r²SCAN + T-matrix and Boltzmann transport run on BN [F-43m], Zr on B's site, neutral, 1 unpaired electron, 1e20 defects/cm³ (remark: this method missed its lab check; leaves out scattering by the defect's spin or reorientation; the force constants are rough) finished: 300 K lattice thermal conductivity with phonon MFPs boundary-limited to 20 nm = 52.2 W/mK, 300 K lattice thermal conductivity with phonon MFPs boundary-limited to 100 nm = 117 W/mK, 300 K lattice thermal conductivity with phonon MFPs boundary-limited to 1000 nm = 181 W/mK
r²SCAN + T-matrix and Boltzmann transport run on α-aluminum(III) oxide, Sc substitutional on Al, charge state -1, 1 unpaired electron, free-carrier scattering neglected, defect concentration 1×10²⁰ cm⁻³, directionally averaged (remark: this method missed its lab check on dopants that give free carriers; the defect's scattering is probably a little low; leaves out scattering by the defect's spin or reorientation) finished: lattice thermal conductivity at 300 K with defect scattering from force-constant changes only = 35.2 W/mK
r²SCAN + T-matrix and Boltzmann transport run on cubic BAs [F-43m], interstitial P, charge +1, no free-carrier scattering (remark: this method missed its lab check on dopants that give free carriers) finished: κ_L at 300 K with 1 × 10¹⁷ defects/cm³ = 1410 W/mK, lattice thermal conductivity at 300 K for a defect concentration of 1 × 10¹⁸ cm⁻³ = 1120 W/mK, κ_L at 300 K with 1 × 10¹⁹ defects/cm³ = 425 W/mK, lattice contribution to the thermal conductivity at 300 K with 1 × 10²⁰ defects per cm³ = 86.7 W/mK
r²SCAN + T-matrix and Boltzmann transport run on zincite (zinc monoxide), Pt substitutional on Zn, charge -1, 1 unpaired electron, off-site Pt, no free-carrier scattering, 1×10²⁰ cm⁻³, direction-averaged (remark: this method missed its lab check on dopants that give free carriers; the defect's scattering is probably a little low; leaves out scattering by the defect's spin or reorientation) finished: lattice thermal conductivity at 300 K with defect scattering from force-constant changes only = 25.0 W/mK
HSE06 (partly with r²SCAN force constants) + T-matrix and Boltzmann transport run on rhombohedral IGZO [R3m, rhombohedral], Ir substitutional on In, ordered structural model, uncharged defect, orientation-averaged (remark: the same calculation in r2SCAN missed its lab check; the real, disordered material conducts heat much less well) finished: κ_L at 300 K with 1 × 10¹⁷ defects/cm³ = 24.6 W/mK, lattice thermal conductivity at 300 K for a defect concentration of 1 × 10¹⁸ cm⁻³ = 24.6 W/mK, κ_L at 300 K with 1 × 10¹⁹ defects/cm³ = 24.5 W/mK, lattice contribution to the thermal conductivity at 300 K with 1 × 10²⁰ defects per cm³ = 23.4 W/mK, lattice thermal conductivity at 300 K for a defect concentration of 1 × 10²¹ cm⁻³ = 17.8 W/mK
r²SCAN + T-matrix and Boltzmann transport run on monoclinic HfO2 [P21/c], interstitial C, neutral, 1e20 defects/cm³, averaged over directions (remark: this method missed its lab check; the host's anharmonic force constants fit less well than usual; its structure depends on the supercell's size) finished: 300 K lattice thermal conductivity with phonon MFPs boundary-limited to 20 nm = 4.80 W/mK, 300 K lattice thermal conductivity with phonon MFPs boundary-limited to 100 nm = 7.30 W/mK, 300 K lattice thermal conductivity with phonon MFPs boundary-limited to 1000 nm = 10.1 W/mK
PBEsol (partly with r²SCAN force constants) + T-matrix and Boltzmann transport run on wurtzite aluminium nitride, Ir substitutional on Al, charge state -1, 3 unpaired electrons, free-carrier scattering neglected, directionally averaged (remark: the same calculation in r2SCAN missed its lab check on dopants that give free carriers; the defect's scattering is probably a little low; leaves out scattering by the defect's spin or reorientation) finished: κ_L at 300 K with 1 × 10¹⁷ defects/cm³ = 309 W/mK, lattice thermal conductivity at 300 K for a defect concentration of 1 × 10¹⁸ cm⁻³ = 292 W/mK, κ_L at 300 K with 1 × 10¹⁹ defects/cm³ = 233 W/mK, lattice contribution to the thermal conductivity at 300 K with 1 × 10²⁰ defects per cm³ = 102 W/mK, lattice thermal conductivity at 300 K for a defect concentration of 1 × 10²¹ cm⁻³ = 23.0 W/mK
HSE06 (partly with r²SCAN force constants) + T-matrix and Boltzmann transport run on zinc-blende ZnTe, In substitutional on Zn, charge state +1, free-carrier scattering neglected, defect concentration 1 × 10²⁰ cm⁻³ (remark: the same calculation in r2SCAN missed its lab check on dopants that give free carriers; the defect's scattering is probably a little low; the change in the bonds probably reaches beyond the atoms calculated) finished: lattice thermal conductivity at 300 K with defect scattering from force-constant changes only = 17.1 W/mK
r²SCAN + T-matrix and Boltzmann transport run on zinc-blende GeSi [F4̄3m, cubic], Cd substitutional on Si, ordered host, 1×10²⁰ defects per cm³ in charge state -2, excluding free-carrier scattering (remark: this method missed its lab check on dopants that give free carriers; the real, disordered material conducts heat much less well) finished: lattice thermal conductivity at 300 K with defect scattering from the mass difference only = 61.0 W/mK, lattice thermal conductivity at 300 K with defect scattering from force-constant changes only = 57.3 W/mK
PBEsol (partly with r²SCAN force constants) + T-matrix and Boltzmann transport run on beta-Ga2O3 [C2/m], Cr on Ga's site, octahedral Ga site, charge +1, 2 unpaired electrons, no free-carrier scattering, averaged over directions (remark: the same calculation in r2SCAN missed its lab check on dopants that give free carriers; the defect's scattering is probably a little low; leaves out scattering by the defect's spin or reorientation; the change in the bonds probably reaches beyond the atoms calculated; sensitive to a small gap between the defect's levels) finished: κ_L at 300 K with 1 × 10¹⁷ defects/cm³ = 17.0 W/mK, lattice thermal conductivity at 300 K for a defect concentration of 1 × 10¹⁸ cm⁻³ = 16.9 W/mK, κ_L at 300 K with 1 × 10¹⁹ defects/cm³ = 16.8 W/mK, lattice contribution to the thermal conductivity at 300 K with 1 × 10²⁰ defects per cm³ = 15.2 W/mK, lattice thermal conductivity at 300 K for a defect concentration of 1 × 10²¹ cm⁻³ = 9.95 W/mK
PBEsol (partly with r²SCAN force constants) + T-matrix and Boltzmann transport run on rock-salt magnesium monoxide, interstitial C atom, q = +4, no scattering by free electrons or holes (remark: the same calculation in r2SCAN missed its lab check on dopants that give free carriers; the defect's scattering is probably a little low) finished: κ_L at 300 K with 1 × 10¹⁷ defects/cm³ = 54.2 W/mK, lattice thermal conductivity at 300 K for a defect concentration of 1 × 10¹⁸ cm⁻³ = 53.7 W/mK, κ_L at 300 K with 1 × 10¹⁹ defects/cm³ = 49.8 W/mK, lattice contribution to the thermal conductivity at 300 K with 1 × 10²⁰ defects per cm³ = 32.2 W/mK, lattice thermal conductivity at 300 K for a defect concentration of 1 × 10²¹ cm⁻³ = 13.0 W/mK
r²SCAN + T-matrix and Boltzmann transport run on zinc-blende aluminium antimonide, interstitial Mg atom, q = +2, no scattering by free electrons or holes (remark: this method missed its lab check on dopants that give free carriers; the defect's scattering is probably a little low) finished: κ_L at 300 K with 1 × 10¹⁷ defects/cm³ = 62.7 W/mK, lattice thermal conductivity at 300 K for a defect concentration of 1 × 10¹⁸ cm⁻³ = 62.0 W/mK, κ_L at 300 K with 1 × 10¹⁹ defects/cm³ = 56.5 W/mK, lattice contribution to the thermal conductivity at 300 K with 1 × 10²⁰ defects per cm³ = 36.8 W/mK, lattice thermal conductivity at 300 K for a defect concentration of 1 × 10²¹ cm⁻³ = 16.6 W/mK
HSE06 (partly with r²SCAN force constants) + T-matrix and Boltzmann transport run on zinc-blende GaAs [F-43m], interstitial Pt, neutral (remark: the same calculation in r2SCAN missed its lab check; rough, as an atom is too loosely held to be harmonic) finished: κ_L at 300 K with 1 × 10¹⁷ defects/cm³ = 45.9 W/mK, lattice thermal conductivity at 300 K for a defect concentration of 1 × 10¹⁸ cm⁻³ = 44.1 W/mK, κ_L at 300 K with 1 × 10¹⁹ defects/cm³ = 36.4 W/mK, lattice contribution to the thermal conductivity at 300 K with 1 × 10²⁰ defects per cm³ = 18.0 W/mK, lattice thermal conductivity at 300 K for a defect concentration of 1 × 10²¹ cm⁻³ = 5.40 W/mK
HSE06 (partly with r²SCAN force constants) + T-matrix and Boltzmann transport run on diamond-cubic Ge [Fd-3m], Ir on Ge's site, charge -1, no free-carrier scattering, 1e20 defects/cm³ (remark: the same calculation in r2SCAN missed its lab check on dopants that give free carriers; rough, as its electronic state depends on the k-points; rough, as an atom is too loosely held to be harmonic; the force constants are rough) finished: lattice thermal conductivity at 300 K with defect scattering from the mass difference only = 43.8 W/mK, lattice thermal conductivity at 300 K with defect scattering from force-constant changes only = 22.1 W/mK
PBEsol (partly with r²SCAN force constants) + T-matrix and Boltzmann transport run on zinc-blende gallium monophosphide, interstitial As atom, charge state -1, free-carrier scattering neglected, defect concentration 1 × 10²⁰ cm⁻³ (remark: the same calculation in r2SCAN missed its lab check on dopants that give free carriers; the defect's scattering is probably a little low; from a small supercell, whose images affect the defect strongly) finished: 300 K lattice thermal conductivity with phonon MFPs boundary-limited to 20 nm = 5.27 W/mK, 300 K lattice thermal conductivity with phonon MFPs boundary-limited to 100 nm = 9.05 W/mK, 300 K lattice thermal conductivity with phonon MFPs boundary-limited to 1000 nm = 12.8 W/mK
PBEsol (partly with r²SCAN force constants) + T-matrix and Boltzmann transport run on diamond cubic elemental silicon [Fd3̄m, cubic], Se on a lattice site, neutral charge state (remark: the same calculation in r2SCAN missed its lab check; rough, as it's largely extrapolated to long waves; rough, as its electronic state depends on the k-points; the force constants are rough; sensitive to a small gap between the defect's levels) finished: lattice thermal conductivity at 300 K for a defect concentration of 1 × 10²¹ cm⁻³ = 21.1 W/mK
HSE06 (partly with r²SCAN force constants) + T-matrix and Boltzmann transport run on bixbyite diindium trioxide, Na substitutional on In, C2 site of the In sublattice, net charge -2, 1x10^20 defects per cm^3, ignoring scattering by free electrons and holes (remark: the same calculation in r2SCAN missed its lab check on dopants that give free carriers; the defect's scattering is probably a little low; the change in the bonds probably reaches beyond the atoms calculated) finished: 300 K lattice thermal conductivity with phonon MFPs boundary-limited to 20 nm = 3.53 W/mK, 300 K lattice thermal conductivity with phonon MFPs boundary-limited to 100 nm = 5.74 W/mK, 300 K lattice thermal conductivity with phonon MFPs boundary-limited to 1000 nm = 9.45 W/mK
PBEsol (partly with r²SCAN force constants) + T-matrix and Boltzmann transport run on baddeleyite (zirconium(IV) oxide), Si substitutional on Zr, neutral, off-centre Si, 1×10²⁰ defects cm⁻³, axes labelled a < b < c (remark: the same calculation in r2SCAN missed its lab check; the host's anharmonic force constants fit less well than usual) finished: lattice thermal conductivity κ_lat in the [100] direction at 300 K = 8.17 W/mK, lattice thermal conductivity along the b axis at 300 K = 9.60 W/mK, lattice thermal conductivity perpendicular to the ab plane at 300 K = 7.33 W/mK
r²SCAN + T-matrix and Boltzmann transport run on beta-trisilicon tetranitride, interstitial Zn atom, neutral defects at 1e20 cm⁻³ (remark: this method missed its lab check; this method makes the pure crystal's conductivity far too high; rough, as an atom is too loosely held to be harmonic) finished: phonon thermal conductivity normal to the c-axis at 300 K = 82.8 W/mK, c-axis lattice thermal conductivity κ_L at 300 K = 185 W/mK
PBEsol (partly with r²SCAN force constants) + T-matrix and Boltzmann transport run on rutile tin(IV) oxide, Cl substitutional on O, defect charge +1, conc. 1E20 cm-3, w/o free-carrier scattering, directional avg. (remark: the same calculation in r2SCAN missed its lab check on dopants that give free carriers) finished: lattice thermal conductivity at 300 K with defect scattering from the mass difference only = 37.4 W/mK
PBEsol (partly with r²SCAN force constants) + T-matrix and Boltzmann transport run on wurtzite BeO [P63mc], interstitial B, charge +3, no free-carrier scattering, averaged over directions (remark: the same calculation in r2SCAN missed its lab check on dopants that give free carriers; the defect's scattering is probably a little low) finished: κ_L at 300 K with 1 × 10¹⁷ defects/cm³ = 370 W/mK, lattice thermal conductivity at 300 K for a defect concentration of 1 × 10¹⁸ cm⁻³ = 363 W/mK, κ_L at 300 K with 1 × 10¹⁹ defects/cm³ = 309 W/mK, lattice contribution to the thermal conductivity at 300 K with 1 × 10²⁰ defects per cm³ = 156 W/mK, lattice thermal conductivity at 300 K for a defect concentration of 1 × 10²¹ cm⁻³ = 61.0 W/mK
HSE06 (partly with r²SCAN force constants) + T-matrix and Boltzmann transport run on 3C-carborundum, interstitial Cr atom, +1 charge state with 5 unpaired e⁻, excluding scattering by free carriers (remark: the same calculation in r2SCAN missed its lab check on dopants that give free carriers; the defect's scattering is probably a little low; leaves out scattering by the defect's spin or reorientation; may not be converged in the phonon mesh; rough, as it's largely extrapolated to long waves) finished: lattice thermal conductivity at 300 K for a defect concentration of 1 × 10²¹ cm⁻³ = 91.8 W/mK
PBEsol (partly with r²SCAN force constants) + T-matrix and Boltzmann transport run on zinc-blende ZnSe [F-43m], vacancy on Se's site, charge +2, no free-carrier scattering (remark: the same calculation in r2SCAN missed its lab check on dopants that give free carriers; the defect's scattering is probably a little low; a lower structure may have been missed; this charge state may not be the stable one) finished: κ_L at 300 K with 1 × 10¹⁷ defects/cm³ = 18.1 W/mK, lattice thermal conductivity at 300 K for a defect concentration of 1 × 10¹⁸ cm⁻³ = 17.9 W/mK, κ_L at 300 K with 1 × 10¹⁹ defects/cm³ = 15.9 W/mK, lattice contribution to the thermal conductivity at 300 K with 1 × 10²⁰ defects per cm³ = 9.29 W/mK, lattice thermal conductivity at 300 K for a defect concentration of 1 × 10²¹ cm⁻³ = 3.64 W/mK
HSE06 (partly with r²SCAN force constants) + T-matrix and Boltzmann transport run on wurtzite indium mononitride, B substitutional on In, charge +1, 1 unpaired electron, off-site B, no free-carrier scattering, 1×10²⁰ cm⁻³, direction-averaged (remark: the same calculation in r2SCAN missed its lab check on dopants that give free carriers; leaves out scattering by the defect's spin or reorientation; from a small supercell, whose images affect the defect strongly) finished: lattice thermal conductivity at 300 K with defect scattering from the mass difference only = 75.2 W/mK
r²SCAN + T-matrix and Boltzmann transport run on gallium(III) antimonide-I, S substitutional on Sb, q = +1, no scattering by free electrons or holes (remark: this method missed its lab check on dopants that give free carriers; the defect's scattering is probably a little low) finished: κ_L at 300 K with 1 × 10¹⁷ defects/cm³ = 36.2 W/mK, lattice thermal conductivity at 300 K for a defect concentration of 1 × 10¹⁸ cm⁻³ = 36.1 W/mK, κ_L at 300 K with 1 × 10¹⁹ defects/cm³ = 34.6 W/mK, lattice contribution to the thermal conductivity at 300 K with 1 × 10²⁰ defects per cm³ = 25.9 W/mK, lattice thermal conductivity at 300 K for a defect concentration of 1 × 10²¹ cm⁻³ = 11.0 W/mK
r²SCAN + T-matrix and Boltzmann transport run on α-gallium mononitride, interstitial P atom, charge state q = 0, spin S = 1/2, defect density 1×10²⁰ cm⁻³ (remark: this method missed its lab check; leaves out scattering by the defect's spin or reorientation) finished: phonon thermal conductivity normal to the c-axis at 300 K = 96.6 W/mK, c-axis lattice thermal conductivity κ_L at 300 K = 104 W/mK
HSE06 (partly with r²SCAN force constants) + T-matrix and Boltzmann transport run on rutile germanium(IV) oxide, V_O, neutral defects at 1e20 cm⁻³ (remark: the same calculation in r2SCAN missed its lab check; a lower structure may have been missed; this charge state may not be the stable one) finished: phonon thermal conductivity normal to the c-axis at 300 K = 30.4 W/mK, c-axis lattice thermal conductivity κ_L at 300 K = 50.5 W/mK